{"compound": "orthorhombic Hf1 Ni2 W1", "space_group": "Pmmm", "method": "LAK", "mean density of states in a window of roughly ±0.2 eV centred on EF [states/eV per atom]": 0.913, "mean Fermi velocity ⟨vF⟩ [10⁵ m/s]": 3.639}
{"compound": "delta-NbN", "method": "RPBE", "mean density of states in a window of roughly ±0.2 eV centred on EF [states/eV per atom]": 0.516}